| Formula | System | Method | Remark | Result |
|---|---|---|---|---|
| aqueous-phase scission of the Si-C linkage by HF with H3O⁺ in the Si(OSiH3)(OH)2-CH3 cluster representing a low-κ organosilicate dielectric | 3 extra explicit H2O, [preassociated etchant] = 1 M, associative mechanism | LC-ωPBE-D3(BJ)/SMD//B3LYP-D4 | this method missed its lab check | Gibbs energy of the reactant complex relative to the separated reactants (25 °C) 25.8 kJ/mol; Gibbs energy of the first transition state relative to the separated reactants (Si-F forms and H transfer, 25 °C) 51.1 kJ/mol; Gibbs energy of the intermediate relative to the separated reactants (adduct, 25 °C) 29.9 kJ/mol; Gibbs energy of the second transition state relative to the separated reactants (Si-C breaks and 2 H transfers, 25 °C) 161.3 kJ/mol; Gibbs energy of the product complex relative to the separated reactants (25 °C) -76.4 kJ/mol |
| the aqueous cleavage of the Si-Ge bond of Si(OH)F2-GeH3 (a cluster model of SiGe) by water | 3 further explicit waters, in pure water, associative path | ωB97M-V/C-PCM//B3LYP-D4 | this method missed its lab check | Gibbs energy of the reactant complex relative to the separated reactants (25 °C) 17.1 kJ/mol; Gibbs energy of the first transition state relative to the separated reactants (Si-O forms and 2 H transfers, 25 °C) 63.2 kJ/mol; Gibbs energy of the first intermediate relative to the separated reactants (adduct, 25 °C) 38.1 kJ/mol; Gibbs energy of the second transition state relative to the separated reactants (Si-Ge breaks, 25 °C) 77.8 kJ/mol; Gibbs energy of the second intermediate relative to the separated reactants (with the bond broken and a new group on the center, 25 °C) 62.4 kJ/mol; Gibbs energy of the product complex relative to the separated reactants (25 °C) -88.0 kJ/mol |